Simulation summary

With PBEsol at r2SCAN's lattice, we obtain for a pair made of C replacing N and P replacing Si in β-silicon nitride (charge 0, C1 symmetry) a C–P bond length at the defect of 1.664 angstrom.